compound  symmetry  functional  formation enthalpy [eV atom⁻¹]  experimental value
MgGa  Cmcm  GGA-PBEsol  -0.15  MgGa (I41/a): formation enthalpy -21.07 kJ/mol (derived from measured fusion and liquid mixing enthalpies, fusion and mixing calorimetry)